crystal, system, method, remark, segregation energy from the same defect in bulk MoSi2 (negative if bound) [eV]
diffusion of the pair of substitutional B and a vacancy on Si sites along the coincidence interface of tetragonal MoSi2(110) with Ti-terminated TiN(111), "matched at 4:9 surface cells, rotated by 0.1°, TiN strained by 0.9% and 0.6%", DFT-PBEsol, the same calculation in r2SCAN missed its lab check; an idealized interface, -1.55
diffusion of the pair of substitutional Al and a vacancy on Si sites along the (211) twin boundary in C11b MoSi2, -, RPBE, not checked against measurements, -1.22